First-principles data

[r2SCAN with HSE06 band edges] film of Ta2AlC on 4H-SiC (0001) (remark: this method failed its lab check): n-type Schottky barrier = 0.28 eV, p-type Schottky barrier = 2.86 eV
[r2SCAN+rVV10] Ta(110) on Ta3N5(011) (pseudobrookite structure) (remark: this method failed its lab check): work of separation (WoS) = 3.04 J m-2, work of adhesion Wad (at most 2γ_metal) = 3.04 J m-2, contact angle = 86 deg
[r2SCAN+rVV10] YScO3 (100) on top of NiSi2 (110) (remark: an idealized interface; this method failed its lab check): clamped-ion inverse interface capacitance = 0.5 m²/F, extra SiO₂-equivalent thickness with electronic screening only = 0.2 Å
[HSE06 + SOC] interface of In0.1875Ga0.8125As0.75Sb0.25 with CdS grown on InP(110) (remark: this method failed a lab check: barrier for electrons): ΔEc (CdS relative to In0.1875Ga0.8125As0.75Sb0.25) = -0.137 eV
[r2SCAN] Re on 6H-SiC(000-1): interfacial energy per unit area (γ_int) = 1.83 J m-2
[r2SCAN+rVV10] HfSi (110) on top of HoNiSb (110): minimum atom–atom distance between film and substrate = 2.19 Å, interfacial dipole = 0.32 eV
[r2SCAN+rVV10] Au(001) on TiSi2(111) (C49 structure): work of separation (WoS) = 2.27 J m-2, work of adhesion Wad (at most 2γ_metal) = 2.27 J m-2, interfacial distance = 1.75 Å
[r2SCAN+rVV10 with HSE06 band edges] Cr (110)/bixbyite-type In2O3 (110): n-type Schottky barrier = -0.60 eV
[r2SCAN] Ni3Pt–a-ZrO2 interface (remark: a learned potential made the glass): workfunction of the detached gate metal = 4.488 eV, unrelaxed interfacial separation energy per unit area = 1.968 J m-2
[r2SCAN+rVV10 with HSE06 band edges] Sb2Se3 (100) grown on ScAuSn (110): ΔEv (Sb2Se3 relative to ScAuSn) = -1.09 eV, ΔEc (Sb2Se3 relative to ScAuSn) = 0.09 eV
[r2SCAN+rVV10] Al (111) on top of LaGa2 (0001): work of interfacial separation = 2.14 J m-2, minimum atom–atom distance between film and substrate = 3.09 Å, Φ(Al) − Φ(LaGa2) = 0.67 eV
[r2SCAN] film of RhTe2 on ZnO (000-1): interfacial energy per unit area (γ_int) = 1.12 J m-2
[r2SCAN] film of YGa on 3C-SiC (110): interfacial energy per unit area (γ_int) = 1.55 J m-2
[r2SCAN+rVV10 with HSE06 band edges] InAs (110) contacted by V3S (100) (remark: this method failed a lab check: a barrier's change between two metals on one substrate): n-type Schottky barrier = -0.28 eV, p-type Schottky barrier = 0.57 eV
[r2SCAN+rVV10] SnO2 (100) on top of MgF2 (110): work of interfacial separation = 0.65 J m-2, minimum atom–atom distance between film and substrate = 1.97 Å, interfacial dipole = -0.20 eV
[r2SCAN] amorphous BaTiO3 on 4H-SiC (remark: a learned potential made the glass): insulator density = 4.274 g cm⁻³, high-frequency dielectric constant of the insulator = 3.422
[r2SCAN] Si0.75Ge0.25/Si(110) heterostructure with an interfacial Ge or Si atom replaced by Bi, impurity sheet density 1.19×10¹⁴ cm⁻² (remark: the alloy is an ordered stand-in): total energy with the impurity replacing Si in the interior of Si minus that with it at the main interface site = 0.02 eV, relative energy when substituting for Si in the 5th Si atomic layer (main interface site = 0) = 0.02 eV, relative energy (Si site in the 3rd Si atomic layer vs. main interface site) = 0.01 eV, energy at the substitutional site in the second Si atomic layer relative to the main interface site = 0.02 eV, site energy w.r.t. the main interface site (substitutional, 1st Si atomic layer) = 0.01 eV, ΔE (substituting for Ge in Si0.75Ge0.25 atomic layer 2, relative to the main interface site) = 0.00 eV
[r2SCAN+rVV10] Ru(0001) on SrO-ended SrTiO3(001) (cubic perovskite structure) (remark: the interface didn't stay intact): interfacial distance = 2.47 Å
[r2SCAN+rVV10] PdTe2 (0001) on top of MnPt (110): work of interfacial separation = 2.00 J m-2, minimum atom–atom distance between film and substrate = 2.65 Å, Φ(PdTe2) − Φ(MnPt) = 0.31 eV
[HSE06 + SOC] interface of MgS with Zn0.875Mg0.125S0.375Se0.5Te0.125 grown on GaAs(001): ΔEc (Zn0.875Mg0.125S0.375Se0.5Te0.125 relative to MgS) = -0.562 eV, ΔEv (MgS relative to Zn0.875Mg0.125S0.375Se0.5Te0.125) = -1.704 eV, computed energy gap of MgS = 4.534 eV, computed energy gap of Zn0.875Mg0.125S0.375Se0.5Te0.125 = 2.268 eV
[dielectric-dependent PBE0] a-MgO/InAs (remark: a learned potential made the glass; this method failed its lab check): computed insulator bandgap Eg = 5.660 eV
[r2SCAN] Al impurity on a mixed (Ga,In) site at the interface between TiN(001) and In0.5Ga0.5As(001), impurity sheet density 1.44×10¹⁴ cm⁻² (remark: the Fermi level reaches a band edge; an idealized interface; this method failed its lab check on Si and Ge): change in electron barrier height upon doping = 0.03 eV
[r2SCAN with HSE06 band edges] film of Y3Ge5 on 4H-SiC (000-1) (remark: this method failed its lab check): n-type Schottky barrier = 2.18 eV, p-type Schottky barrier = 0.95 eV
[r2SCAN] Co in place of Ti at the interface of C54-TiSi2(111) on Si(001), 1.12×10¹⁴ per cm² (remark: an idealized interface; this method failed its lab check): E_seg (bulk C54-TiSi2 → interface) = -1.46 eV, change in electron barrier height upon doping = 0.14 eV